Computed values

bare ZrN(100), ordered monolayer of the carboxylic acid C11H5F17O2 (R-COOH → RCOO* + ½ H2, R = 1H,1H,2H,2H-perfluorodecyl), 3.82 molecules per nm², 2 per cell
functional: rev-vdW-DF2
remark: not checked against measurements
energy change per molecule on reaction of the gas with the uncoated surface (negative if energy is released): -3.51 eV
SAM formation energy per area vs the unfunctionalized surface and gas-phase precursor (favorable when negative): -13.4 eV/nm²
work function Φ of the uncoated substrate: 2.73 eV

bare WC(0001), ending in W, ordered monolayer of the thiol C8H18S (R-SH → RS* + ½ H2, R = octyl), 3.9 molecules per nm², 2 per cell
functional: BEEF-vdW on rev-vdW-DF2 geometries
remark: not checked against measurements
energy change per molecule on reaction of the gas with the uncoated surface (negative if energy is released): -2.61 eV
work function Φ of the uncoated substrate: 5.11 eV

clean Rh(111), ordered monolayer of the carboxylic acid C12H24O3 (R-COOH → RCOO* + ½ H2, R = 11-hydroxyundecyl), 4.6 molecules per nm², 2 per cell
functional: optB88-vdW on rev-vdW-DF2 geometries
remark: not checked against measurements
energy change per molecule on reaction of the gas with the uncoated surface (negative if energy is released): -2.26 eV

clean Al(111), ordered monolayer of the thiol C11H25NS (R-SH → RS* + ½ H2, R = 11-aminoundecyl), 4.84 molecules per nm², 1 per cell
functional: optB88-vdW on rev-vdW-DF2 geometries
remark: not checked against measurements; a thicker slab binds a little more weakly
energy change per molecule on reaction of the gas with the uncoated surface (negative if energy is released): -2.55 eV

bare tetragonal SrTiO3(001), TiO2-ended, ordered monolayer of the carboxylic acid C7H6O2 (R-COOH → RCOO* + H*, R = phenyl, H* on a surface anion), 4.95 molecules per nm², 3 per cell
functional: rev-vdW-DF2
remark: not checked against measurements
energy change per molecule on reaction of the gas with the uncoated surface (negative if energy is released): -2.05 eV
SAM formation energy per area vs the unfunctionalized surface and gas-phase precursor (favorable when negative): -10.2 eV/nm²

adsorbate-free θ-phase TaN(0001) with Ta as the top layer, ordered monolayer of the thiol C6H6S (R-SH → RS* + ½ H2, R = phenyl), 3.36 molecules per nm², 1 per cell
functional: optB88-vdW on rev-vdW-DF2 geometries
remark: not checked against measurements; the uncoated surface has a lower, rebuilt form; a ring has leant over, and binds through its carbons
energy change per molecule on reaction of the gas with the uncoated surface (negative if energy is released): -3.81 eV

bare rutile SnO2(110), ordered monolayer of the alcohol C18H38O (R-OH → RO* + H*, R = octadecyl, H* on a surface anion), 3.11 molecules per nm², 2 per cell
functional: r2SCAN+rVV10 on rev-vdW-DF2 geometries
remark: not checked against measurements; sensitive to the slab's thickness
energy change per molecule on reaction of the gas with the uncoated surface (negative if energy is released): -3.39 eV

clean Ir(111), ordered monolayer of the carboxylic acid C13H23F3O2 (R-COOH → RCOO* + ½ H2, R = 12,12,12-trifluorododecyl), 3.14 molecules per nm², 1 per cell
functional: BEEF-vdW on rev-vdW-DF2 geometries
remark: not checked against measurements; a thicker slab probably binds a little more strongly
energy change per molecule on reaction of the gas with the uncoated surface (negative if energy is released): -1.36 eV

bare anatase TiO$_2$(101) slab, ordered monolayer of the carboxylic acid C13H23F3O2 (R-COOH → RCOO* + H*, R = 12,12,12-trifluorododecyl, H* on a surface anion), 3.45 molecules per nm², 2 per cell
functional: r2SCAN+rVV10 on rev-vdW-DF2 geometries
remark: not checked against measurements
energy change per molecule on reaction of the gas with the uncoated surface (negative if energy is released): -2.41 eV

pristine m-HfO$_2$(001), ordered monolayer of the thiol C11H22S (R-SH → RS* + H*, R = undec-10-enyl, H* on a surface anion), 2.53 molecules per nm², 2 per cell
functional: rev-vdW-DF2
remark: not checked against measurements; the surface may rebuild to a lower form; includes a rearrangement of the surface
energy change per molecule on reaction of the gas with the uncoated surface (negative if energy is released): -2.31 eV
SAM formation energy per area vs the unfunctionalized surface and gas-phase precursor (favorable when negative): -5.8 eV/nm²

clean Nb(110), ordered monolayer of the phosphonic acid C18H39O3P (R-PO(OH)2 → RPO3H* + ½ H2, R = octadecyl), 3.72 molecules per nm², 2 per cell
functional: optB88-vdW on rev-vdW-DF2 geometries
remark: not checked against measurements
energy change per molecule on reaction of the gas with the uncoated surface (negative if energy is released): -5.34 eV

clean Co(0001), ordered monolayer of the sulfonic acid C10H5F17O3S (R-SO3H → RSO3* + ½ H2, R = 1H,1H,2H,2H-perfluorodecyl), 3.17 molecules per nm², 1 per cell
functional: optB88-vdW on rev-vdW-DF2 geometries
remark: not checked against measurements
energy change per molecule on reaction of the gas with the uncoated surface (negative if energy is released): -2.56 eV

clean Ag(111), ordered monolayer of the sulfonic acid C4H10O3S (R-SO3H → RSO3* + ½ H2, R = butyl), 3.97 molecules per nm², 2 per cell
functional: optB88-vdW on rev-vdW-DF2 geometries
remark: not checked against measurements
energy change per molecule on reaction of the gas with the uncoated surface (negative if energy is released): -1.38 eV

clean Pt(111), ordered monolayer of the carboxylic acid C7H5F9O2 (R-COOH → RCOO* + ½ H2, R = 1H,1H,2H,2H-perfluorohexyl), 2.5 molecules per nm², 1 per cell
functional: optB88-vdW on rev-vdW-DF2 geometries
remark: not checked against measurements
energy change per molecule on reaction of the gas with the uncoated surface (negative if energy is released): -0.98 eV

bare (10$\bar{1}$0)-oriented GaN surface, ordered monolayer of the thiol C11H25NS (R-SH → RS* + H*, R = 11-aminoundecyl, H* on a surface anion), 2.43 molecules per nm², 2 per cell
functional: optB88-vdW on rev-vdW-DF2 geometries
remark: not checked against measurements
energy change per molecule on reaction of the gas with the uncoated surface (negative if energy is released): -4.02 eV

bare (110)-oriented NiAl surface, ordered monolayer of the carboxylic acid C12H24O3 (R-COOH → RCOO* + ½ H2, R = 11-hydroxyundecyl), 4.33 molecules per nm², 1 per cell
functional: optB88-vdW on rev-vdW-DF2 geometries
remark: not checked against measurements
energy change per molecule on reaction of the gas with the uncoated surface (negative if energy is released): -3.01 eV

pristine m-ZrO$_2$(001), ordered monolayer of the alcohol C8H18O (R-OH → RO* + H*, R = octyl, H* on a surface anion), 2.48 molecules per nm², 2 per cell
functional: optB88-vdW on rev-vdW-DF2 geometries
remark: not checked against measurements; the surface may rebuild to a lower form
energy change per molecule on reaction of the gas with the uncoated surface (negative if energy is released): -2.83 eV

clean Ni(111), ordered monolayer of the thiol C6H6S (R-SH → RS* + ½ H2, R = phenyl), 3.85 molecules per nm², 2 per cell
functional: rev-vdW-DF2
remark: not checked against measurements; a ring has leant over, and binds through its carbons
energy change per molecule on reaction of the gas with the uncoated surface (negative if energy is released): -2.00 eV
SAM formation energy per area vs the unfunctionalized surface and gas-phase precursor (favorable when negative): -7.7 eV/nm²

β-Ga$_2$O$_3$, clean (010) surface, ordered monolayer of the alcohol C12H26O (R-OH → RO* + H*, R = dodecyl, H* on a surface anion), 4.37 molecules per nm², 3 per cell
functional: r2SCAN+rVV10 on rev-vdW-DF2 geometries
remark: not checked against measurements; the uncoated surface has a lower, rebuilt form
energy change per molecule on reaction of the gas with the uncoated surface (negative if energy is released): -2.90 eV

bare RuAl(110), ordered monolayer of the alkyne C12H5F17 (R-C≡CH → RCC* + ½ H2, R = 1H,1H,2H,2H-perfluorodecyl), 2.66 molecules per nm², 1 per cell
functional: BEEF-vdW on rev-vdW-DF2 geometries
remark: not checked against measurements; r2SCAN+rVV10's magnetism here may be an artefact
energy change per molecule on reaction of the gas with the uncoated surface (negative if energy is released): -2.64 eV
work function Φ of the uncoated substrate: 4.91 eV

clean Au(111), ordered monolayer of the phosphonic acid C4H11O3P (R-PO(OH)2 → RPO3* + H2, R = butyl), 3.43 molecules per nm², 1 per cell
functional: r2SCAN+rVV10 on rev-vdW-DF2 geometries
remark: not checked against measurements; without the herringbone reconstruction
energy change per molecule on reaction of the gas with the uncoated surface (negative if energy is released): 0.80 eV
work function Φ of the uncoated substrate: 5.26 eV

clean wurtzite ZnO(10$\bar{1}$0) slab, ordered monolayer of the amine C18H39N (R-NH2 → RNH2*, R = octadecyl), 3.98 molecules per nm², 2 per cell
functional: optB88-vdW on rev-vdW-DF2 geometries
remark: not checked against measurements
energy change per molecule on reaction of the gas with the uncoated surface (negative if energy is released): -3.51 eV

clean Ti(0001), ordered monolayer of the carboxylic acid C11H5F17O2 (R-COOH → RCOO* + ½ H2, R = 1H,1H,2H,2H-perfluorodecyl), 2.25 molecules per nm², 1 per cell
functional: BEEF-vdW on rev-vdW-DF2 geometries
remark: not checked against measurements; r2SCAN+rVV10's magnetism here may be an artefact; a carboxylate has bent over, and binds through its carbon too; without spin, though the layer may be magnetic
energy change per molecule on reaction of the gas with the uncoated surface (negative if energy is released): -5.21 eV

OH-terminated 4H-SiC(0001), one OH per outermost Si atom, ordered monolayer of the aminosilane C16H37NSi (O-H* + R-SiMe2(NMe2) → O-SiMe2R* + HNMe2, R = dodecyl), 2.44 molecules per nm², 1 per cell
functional: rev-vdW-DF2
remark: not checked against measurements; on the hexagonally stacked one of this polytype's two terraces
energy change per molecule on reaction of the gas with the uncoated surface (negative if energy is released): -0.90 eV
SAM formation energy per area vs the unfunctionalized surface and gas-phase precursor (favorable when negative): -2.2 eV/nm²

clean Mo(110), ordered monolayer of the thiol C6HF5S (R-SH → RS* + ½ H2, R = pentafluorophenyl), 3.58 molecules per nm², 2 per cell
functional: rev-vdW-DF2
remark: not checked against measurements
energy change per molecule on reaction of the gas with the uncoated surface (negative if energy is released): -2.72 eV
SAM formation energy per area vs the unfunctionalized surface and gas-phase precursor (favorable when negative): -9.7 eV/nm²
work function Φ of the uncoated substrate: 4.85 eV

bare (10$\bar{1}$0)-oriented AlN surface, ordered monolayer of the carboxylic acid C12H24O3 (R-COOH → RCOO* + H*, R = 11-hydroxyundecyl, H* on a surface anion), 3.24 molecules per nm², 1 per cell
functional: optB88-vdW on rev-vdW-DF2 geometries
remark: not checked against measurements
energy change per molecule on reaction of the gas with the uncoated surface (negative if energy is released): -5.94 eV

clean Cu(110), ordered monolayer of the phosphonic acid C10H6F17O3P (R-PO(OH)2 → RPO3H* + ½ H2, R = 1H,1H,2H,2H-perfluorodecyl), 3.19 molecules per nm², 2 per cell
functional: optB88-vdW on rev-vdW-DF2 geometries
remark: not checked against measurements; a thicker slab binds a little more weakly
energy change per molecule on reaction of the gas with the uncoated surface (negative if energy is released): -3.12 eV

clean Ta(110), ordered monolayer of the sulfonic acid C10H5F17O3S (R-SO3H → RSO3* + ½ H2, R = 1H,1H,2H,2H-perfluorodecyl), 3.26 molecules per nm², 1 per cell
functional: rev-vdW-DF2
remark: not checked against measurements
energy change per molecule on reaction of the gas with the uncoated surface (negative if energy is released): -3.23 eV
SAM formation energy per area vs the unfunctionalized surface and gas-phase precursor (favorable when negative): -10.5 eV/nm²
work function Φ of the uncoated substrate: 5.00 eV

bare (100)-oriented MgO surface, ordered monolayer of the sulfonic acid C10H5F17O3S (R-SO3H → RSO3* + H*, R = 1H,1H,2H,2H-perfluorodecyl, H* on a surface anion), 3.79 molecules per nm², 2 per cell
functional: rev-vdW-DF2
remark: not checked against measurements
energy change per molecule on reaction of the gas with the uncoated surface (negative if energy is released): -2.77 eV
SAM formation energy per area vs the unfunctionalized surface and gas-phase precursor (favorable when negative): -10.5 eV/nm²

α-SiO$_2$(0001) (quartz) bearing 9.7 geminal Si-OH groups per nm², ordered monolayer of the silanetriol C11H27NO3Si (O-H* + R-Si(OH)3 → O-Si(OH)2R* + H2O, R = 11-aminoundecyl), 4.87 molecules per nm², 1 per cell
functional: rev-vdW-DF2
remark: not checked against measurements; the silanes aren't cross-linked; includes a rearrangement of the surface
energy change per molecule on reaction of the gas with the uncoated surface (negative if energy is released): -1.36 eV
SAM formation energy per area vs the unfunctionalized surface and gas-phase precursor (favorable when negative): -6.6 eV/nm²

bare CoSi2(111), ending in a Si-Co-Si trilayer, ordered monolayer of the thiol C18H38S (R-SH → RS* + ½ H2, R = octadecyl), 3.28 molecules per nm², 2 per cell
functional: r2SCAN+rVV10 on rev-vdW-DF2 geometries
remark: not checked against measurements
energy change per molecule on reaction of the gas with the uncoated surface (negative if energy is released): -3.07 eV
work function Φ of the uncoated substrate: 5.34 eV

adsorbate-free hexagonal-phase La$_2$O$_3$(0001), ordered monolayer of the thiol C4H10S (R-SH → RS* + H*, R = butyl, H* on a surface anion), 2.99 molecules per nm², 2 per cell
functional: BEEF-vdW on rev-vdW-DF2 geometries
remark: not checked against measurements; includes a rearrangement of the surface
energy change per molecule on reaction of the gas with the uncoated surface (negative if energy is released): -1.07 eV